We ran r2SCAN meta-GGA on Bi24V2O41 in P222 and found that its cell volume per atom is 16 Å³ per atom.
When Ge2VO6 in P42/mnm is calculated with r2SCAN+U, the cell volume per atom is 9 Å³ per atom.